- GaN(0001), with OH on three in four of the top Ga atoms and H2O on the rest, surface O atom (bonded to H and Ga, and to Hf of the adsorbate; donating an H bond to O; level with the adsorbate-free surface's top heavy atom; one of 3 alike) beside the adsorbed product of the step O-H* + HfCl4 → O-HfCl3* + HCl, coverage 0.95 per nm²: r2SCAN+rVV10 (remark: the slab has an unscreened polarization field; the surface is metastable, as it has a lower form; the product may have lower forms) d(O–H) 0.99 Å, d(O–Ga) 1.88 Å, substrate–adsorbate bond distance d(O–Hf) 2.18 Å, H···O hydrogen-bond length (as donor) 1.98 Å
- oxidation of the Si–Ge bond in Si(OSiH₃)₃-GeH₃ (a cluster model of native-oxide-covered SiGe) by aqueous H₂O₂, 3 additional explicit waters, etchant concentration 1 mol L⁻¹, via a stepwise oxidation mechanism, not the lowest route located: ωB97M-V/C-PCM//B3LYP-D4 (remark: this method missed its lab check; a structure keeps a stray imaginary mode; ωB97M-V's barriers for Ge and SiGe are far above those from measured etch rates) Gibbs free energy barrier at 25 °C (largest rise from the reactants or any preceding minimum) 114.9 kJ/mol
- dissociation of adsorbed Ir(CH₂CHCH₂)(CO)₃ into adsorbed Ir(CH₂CCH₂)(CO)₃ and H on Ir(111): optB88-vdW//rev-vdW-DF2 (remark: the same calculation in rev-vdW-DF2 missed its lab check; the barrier may be far too high, as the path may not begin at the reactant's lowest pose; it probably has a faster way to split) transition-state energy referenced to the vapour-phase reactant -3.27 eV
- initially clean Cu(111) with 1.5 Br atoms added per nm², recoil ejection of CuBr from the surface, kick along the outward normal to the group CuBr as a whole with ligands that it shared with its neighbours, which has 9 Cu-Cu and 2 Br-Cu bonds to the surface and whose Cu lies 2.02 Å below the highest atom, 0.66 nm² cell at 0 K: r2SCAN molecular dynamics (remark: not checked against measurements) kinetic energy left in the outward centre-of-mass motion of CuBr once free of the surface, estimated for a recoil of 5.29 eV 0.24 eV, kinetic energy left in the outward centre-of-mass motion of CuBr once free of the surface, estimated for a recoil of 7.147 eV 2.26 eV